According to HSE06, cadmium lead selenide (CdPb₂Se₃) in P3̄m1, #164 (keeping the MgPb₂Se₃ lattice) (remark: without LO-TO splitting) has a highest zone-center phonon of 163 cm-1. At the PBEsol level, tetragonal platinous oxide shows an elastic constant C44 of 39.70 GPa, a Poisson's ratio (Hill average) of 0.413, a longitudinal speed of sound in a polycrystal of 4.404 km/s, a transverse speed of sound in a polycrystal of 1.699 km/s and an elastic Debye temperature of 245.7 K. According to SevenNet-0 (machine-learned potential), barium strontium gold oxide (BaSr₂Au₃O₆) in C2/m, #12 has a shear modulus (Hill average) of 11.58 GPa, a Young's modulus (Hill average) of 32.42 GPa, a highest zone-centre vibration of the computed cell of 549.4 cm⁻¹, an energy of mixing from BaAuO2 and SrAuO2 in the R-3m structure of 0.213 meV/atom, a Poisson's ratio (Hill average) of 0.400 and a longitudinal speed of sound in a polycrystal of 3.292 km/s. At the mBEEF level, cobalt digermanide in I4/mcm, #140 shows a density of states within about 0.2 eV of the Fermi level of 0.400 states/eV per atom.